{"formula": "orthorhombic AuSn4 (001)/zircon-type ZrSiO4 (100) stack", "xc": "r²SCAN+rVV10", "d_min (film–substrate) [Å]": 2.25, "dipole potential step across the interface [eV]": -0.16}
{"formula": "Ba in contact with Si (111)", "xc": "r2SCAN meta-GGA", "specific interface energy γi [J/m²]": -0.30}
{"formula": "rhombohedral CdCl2 (0001)/orthorhombic Ba2ZnSb2 (110) stack", "xc": "r²SCAN+rVV10", "ideal work of separation (W_sep) [J/m²]": 0.30, "d_min (film–substrate) [Å]": 3.21, "dipole potential step across the interface [eV]": 1.69}
{"formula": "tetragonal Mo2N (001)/cubic VN (100) stack", "xc": "r²SCAN+rVV10", "ideal work of separation (W_sep) [J/m²]": 3.56, "d_min (film–substrate) [Å]": 2.08, "contact potential Vc [eV]": -0.01}
{"formula": "Ir (111)/tungsten carbide-structured TaN (10−10)", "xc": "r²SCAN+rVV10", "interfacial spacing d [Å]": 1.97}
{"formula": "trirutile-type MgTa2O6 (100)/orthorhombic perovskite BaTiO3 (100) heterointerface", "xc": "r²SCAN+rVV10 with HSE06 band edges", "ΔEv (MgTa2O6 relative to BaTiO3) [eV]": -0.29, "ΔEc (MgTa2O6 relative to BaTiO3) [eV]": 0.64}
{"formula": "I4/mcm Ta2Ni(211) on Cmc21 Cs2S3(110)", "xc": "r²SCAN+rVV10", "d_min (film–substrate) [Å]": 2.17, "dipole potential step across the interface [eV]": 1.00}
{"formula": "GaAs/In0.125Ga0.875As0.875P0.125 on a (110) GaAs substrate", "xc": "HSE06 with spin–orbit coupling", "ΔEc (In0.125Ga0.875As0.875P0.125 relative to GaAs) [eV]": -0.068, "ΔEv (GaAs relative to In0.125Ga0.875As0.875P0.125) [eV]": -0.005, "theoretical band gap of GaAs [eV]": 1.304, "theoretical band gap of In0.125Ga0.875As0.875P0.125 [eV]": 1.231}
{"formula": "β-Al1.25In0.25Ga0.5O3/β-Ga1.25Al0.75O3 on a (−201) β-Al1.25In0.25Ga0.5O3 substrate", "xc": "a dielectric-dependent hybrid with spin–orbit coupling", "remark": "this method failed a lab check: barrier for holes", "ΔEv (β-Al1.25In0.25Ga0.5O3 relative to β-Ga1.25Al0.75O3) [eV]": 0.033}
{"formula": "cubic BaZrO3 (110)/high-temperature BaSiO3 (001) heterointerface", "xc": "r²SCAN+rVV10 with HSE06 band edges", "ΔEv (BaZrO3 relative to BaSiO3) [eV]": 0.71, "ΔEc (BaZrO3 relative to BaSiO3) [eV]": -1.07}
{"formula": "amorphous Be0.7In0.3O1.15 on top of Si", "xc": "dielectric-dependent PBE0", "remark": "a learned potential made the glass; this method failed its lab check", "theoretical energy gap of the insulator [eV]": 4.796}
{"formula": "Mo3Hf on amorphous HfO2", "xc": "r2SCAN meta-GGA", "remark": "a learned potential made the glass; this method failed a lab check: effective work function on HfO₂", "eWF [eV]": 3.700}
{"formula": "amorphous La0.9Nb0.1O1.6 on GaN", "xc": "r²SCAN with hybrid band edges", "remark": "a learned potential made the glass", "ΔEv (GaN relative to La0.9Nb0.1O1.6) [eV]": 0.263}
{"formula": "monoclinic Ta2O5 (110)/tetragonal AgGaSe2 (101) heterointerface", "xc": "r²SCAN+rVV10 with HSE06 band edges", "ΔEv (Ta2O5 relative to AgGaSe2) [eV]": -2.60, "ΔEc (Ta2O5 relative to AgGaSe2) [eV]": 0.70}
{"formula": "Ge0.125Si0.875/Sn0.0625Si0.9375 on a (001) Si substrate", "xc": "HSE06 with spin–orbit coupling", "ΔEc (Sn0.0625Si0.9375 relative to Ge0.125Si0.875) [eV]": -0.053, "ΔEv (Ge0.125Si0.875 relative to Sn0.0625Si0.9375) [eV]": -0.124, "theoretical band gap of Ge0.125Si0.875 [eV]": 1.022, "theoretical band gap of Sn0.0625Si0.9375 [eV]": 0.846}
{"formula": "tetragonal Bi2O2Se (101)/orthorhombic ZnCl2 (010) heterointerface", "xc": "r²SCAN+rVV10 with HSE06 band edges", "ΔEv (Bi2O2Se relative to ZnCl2) [eV]": 1.78}